{"compound": "rutile-type TiO2", "system": "(110)-oriented film under -3% epitaxial strain, C2/m symmetry, axes of the ideal rutile cell, a ≤ b", "method": "DFT-LDA", "remark": "the same calculation in PBEsol on the r2SCAN+rVV10 structure missed its lab check; functionals give different space groups", "optical dielectric constant ε_opt (E ∥ a)": 6.95, "optical dielectric constant along the b axis": 7.06, "ε∞ along c": 8.37}
{"compound": "perovskite BaZrO3 with 1 Ba replaced by Ca in a supercell of 8 formula units", "system": "stress-free, space group Pm, pseudocubic axes a ≤ b ≤ c", "method": "DFT (PBEsol)", "remark": "the same calculation in PBEsol on the r2SCAN+rVV10 structure missed its lab check", "optical dielectric constant ε_opt (E ∥ a)": 4.88, "optical dielectric constant along the b axis": 4.87, "ε∞ along c": 4.94}
{"compound": "perovskite-type SrSnO3", "system": "(111) epilayer with +2% biaxial strain, sp. gr. P21/c, pseudocubic a ≤ b ≤ c", "method": "PBEsol on r2SCAN+rVV10 geometries", "remark": "this method missed its lab check", "optical dielectric constant ε_opt (E ∥ a)": 4.57, "optical dielectric constant along the b axis": 4.57, "ε∞ along c": 4.56}
{"compound": "perovskite SrHfO3 with 1 substitutional Ca_Hf and 1 V_O in 8 formula units", "system": "stress-free P1 cell, most stable ordering found, pseudocubic frame with a ≤ b ≤ c", "method": "DFT-LDA", "remark": "the same calculation in PBEsol on the r2SCAN+rVV10 structure missed its lab check", "optical dielectric constant ε_opt (E ∥ a)": 4.35, "optical dielectric constant along the b axis": 4.29, "ε∞ along c": 4.32}
{"compound": "perovskite SrTiO3 with 1 Sr replaced by Mg in a supercell of 8 formula units", "system": "stress-free, space group Amm2, pseudocubic axes a ≤ b ≤ c", "method": "PBEsol on r2SCAN+rVV10 geometries", "remark": "this method missed its lab check", "optical dielectric constant ε_opt (E ∥ a)": 6.04, "optical dielectric constant along the b axis": 5.67, "ε∞ along c": 5.67}
{"compound": "rutile TiO2 with 2 Ti replaced by Ga and 1 oxygen vacancy in a supercell of 16 formula units", "system": "minimum-energy configuration among those examined, no residual stress, sp. gr. Cm, rutile parent-cell axes (a ≤ b)", "method": "DFT-LDA", "remark": "the same calculation in PBEsol on the r2SCAN+rVV10 structure missed its lab check", "optical dielectric constant ε_opt (E ∥ a)": 6.50, "optical dielectric constant along the b axis": 6.50, "ε∞ along c": 7.86}
{"compound": "perovskite CaTiO3", "system": "(111) film at -2% biaxial strain, space group P21/c, pseudocubic axes a ≤ b ≤ c", "method": "PBEsol on r2SCAN+rVV10 geometries", "remark": "this method missed its lab check", "optical dielectric constant ε_opt (E ∥ a)": 6.27, "optical dielectric constant along the b axis": 6.25, "ε∞ along c": 6.25}
{"compound": "rutile TiO2 with 2 Y for Ti and 1 O vacancy in 8 formula units", "system": "lowest arrangement found, (001) film at 0% biaxial strain, space group Imm2, the ideal rutile cell's axes a ≤ b", "method": "DFT (PBEsol)", "remark": "the same calculation in PBEsol on the r2SCAN+rVV10 structure missed its lab check", "optical dielectric constant ε_opt (E ∥ a)": 5.32, "optical dielectric constant along the b axis": 5.32, "ε∞ along c": 5.90}
{"compound": "anatase TiO2 with 2 Al for Ti and 2 Cl for O in 8 formula units", "system": "lowest arrangement found, stress-free, space group P-1, the ideal anatase cell's axes a ≤ b", "method": "PBEsol on r2SCAN+rVV10 geometries", "remark": "this method missed its lab check", "optical dielectric constant ε_opt (E ∥ a)": 5.05, "optical dielectric constant along the b axis": 5.19, "ε∞ along c": 4.41}
{"compound": "perovskite-type SrTiO3", "system": "(111) film clamped to the lattice of SrNbO3, space group Cc, pseudocubic axes a ≤ b ≤ c", "method": "DFT (PBEsol)", "remark": "the same calculation in PBEsol on the r2SCAN+rVV10 structure missed its lab check", "optical dielectric constant ε_opt (E ∥ a)": 5.63, "optical dielectric constant along the b axis": 5.77, "ε∞ along c": 5.78}
{"compound": "SrHfO3 in the perovskite structure with 1 vacant Hf site and 2 vacant O sites for every 8 formula units", "system": "stress-free P1 cell, most stable ordering found, pseudocubic frame with a ≤ b ≤ c", "method": "DFT (PBEsol)", "remark": "the same calculation in PBEsol on the r2SCAN+rVV10 structure missed its lab check", "optical dielectric constant ε_opt (E ∥ a)": 4.17, "optical dielectric constant along the b axis": 4.15, "ε∞ along c": 4.16}
{"compound": "rutile-type TiO2", "system": "(111) film strained 25% of the way to the lattice of SnO2, space group C2, the ideal rutile cell's axes a ≤ b", "method": "DFT (PBEsol)", "remark": "the same calculation in PBEsol on the r2SCAN+rVV10 structure missed its lab check; its symmetry isn't settled", "optical dielectric constant ε_opt (E ∥ a)": 7.03, "optical dielectric constant along the b axis": 7.03, "ε∞ along c": 8.69}